DFT results

| Compound | System | Functional | Remark | Result |
|---|---|---|---|---|
| Ce-doped α-Ga₂O₃ (R-3c) with 6.25% of the Ga sites substituted (2.6×10²¹ cm⁻³) | neutral dopants in a periodic supercell, undoped r2SCAN lattice parameters, without SOC | HSE06 on r2SCAN geometries | not checked against measurements; the valence band edge is ill-defined | computed minority-spin in-gap impurity band centroid above the valence band edge 0.20 eV; computed bottom of the in-gap minority-spin impurity band, measured from the valence band maximum 0.00 eV; computed minority-spin in-gap impurity band maximum above the valence band edge 0.32 eV; in-gap impurity band (IB) occupancy for minority spin 100 %; in-gap IB weight on Ce (minority spin, ↓) 7 %; fraction of the minority-spin in-gap impurity band localized on the nearest neighbors of Ce 49 % |
| AlAs (F-43m) with Ge on 3.12% of the Al sites (6.8×10²⁰ cm⁻³) | periodic array of neutral dopants, at the undoped r2SCAN lattice, no spin-orbit coupling | TASK on r2SCAN geometries | not checked against measurements | computed minority-spin in-gap impurity band centroid above the valence band edge 2.40 eV; computed bottom of the in-gap minority-spin impurity band, measured from the valence band maximum 2.12 eV; computed minority-spin in-gap impurity band maximum above the valence band edge 2.47 eV; in-gap impurity band (IB) occupancy for minority spin 2 %; in-gap IB weight on Ge (minority spin, ↓) 32 %; fraction of the minority-spin in-gap impurity band localized on the nearest neighbors of Ge 44 % |
| orthorhombic Pmc2₁ MgZnO₂ with Sb at 2.6×10²¹ cm⁻³ on 12.5% of Mg sites | ordered alloy host, neutral periodic dopants, undoped r2SCAN lattice kept, Wyckoff site symmetry m, no SOC | r2SCAN | not checked against measurements; the host is distorted throughout the cell; another form is close in energy, and other methods may prefer it | computed minority-spin in-gap impurity band centroid above the valence band edge 0.75 eV; computed bottom of the in-gap minority-spin impurity band, measured from the valence band maximum 0.46 eV; computed minority-spin in-gap impurity band maximum above the valence band edge 0.85 eV; in-gap impurity band (IB) occupancy for minority spin 100 %; in-gap IB weight on Sb (minority spin, ↓) 24 %; fraction of the minority-spin in-gap impurity band localized on the nearest neighbors of Sb 57 % |
| InAlP₂ (P-4m2) containing 1.4×10²¹ Ge atoms/cm³ in place of 12.5% of the In atoms | ordered alloy phase, periodic dopants in the neutral charge state, undoped r2SCAN lattice vectors, spin-orbit effects omitted | TASK on r2SCAN geometries | not checked against measurements | computed minority-spin in-gap impurity band centroid above the valence band edge 2.30 eV; computed bottom of the in-gap minority-spin impurity band, measured from the valence band maximum 1.90 eV; computed minority-spin in-gap impurity band maximum above the valence band edge 2.47 eV; in-gap impurity band (IB) occupancy for minority spin 6 %; in-gap IB weight on Ge (minority spin, ↓) 28 %; fraction of the minority-spin in-gap impurity band localized on the nearest neighbors of Ge 42 % |